Simulation summary

Pb8Ge7RuF48 in P-1 / PBE0 (remark: the magnetic order is undecided) / largest atomic moment: 1.20 μB / magnetisation: 0.02 T
ScNbGe in P4/nmm, (001) slab / RPBE / adsorption energy of C by RPBE: 2.75 eV
BaMg8Al4 in I4/mmm, reaction: uptake_O2 / the RPA on a reaction (on r2SCAN's orbitals, with some energies from r2SCAN) (remark: from its rivals) / energy given off on taking up O2 by the RPA: 12.27 eV per molecule
1T-hafnium ditelluride / r2SCAN+rVV10 / exfoliation energy: 19.6 meV/Å² / exfoliation energy without the dispersion term: 5.03 meV/Å²
Mn3Pd9Ga3Al in P4/mmm / r²SCAN / energy of the cheapest swap of two unlike atoms: -0.38 eV
NiAuBi2 in P-3m1, (01-11) surface, no spin / r2SCAN+rVV10 / surface energy: 0.89 J/m2
Ge3SiTe4 in R3m / r2SCAN+rVV10 / net moment: 0.00 μB/atom
Ga7BN8 in Cm, Cr replacing Ga / r2SCAN, against HSE06's band edges / defect's donor level, below the conduction-band bottom: 1.51 eV / defect's acceptor level, above the valence-band top: 3.03 eV / defect's deepest level, from the nearer band edge: 1.51 eV
La2Cu2Ga in Cmmm / r²SCAN / density: 7.00 g/cm³ / energy above competing phases: 42 meV/atom / cohesive energy: 4.05 eV/atom / states at Fermi level: 0.66 per eV per atom
Ca23MgHf4O32 in Cmmm / r2SCAN0 / net moment: 0.00 μB/atom
La2OSe2 in P21/c / DD-r2SCANH with spin-orbit coupling / excess of the least direct gap over the band gap by DD-r2SCANH: 0.07 eV
Lu2ZrO5 in C2/c / DD-RSH-CAM with spin-orbit coupling / computed band gap: 7.32 eV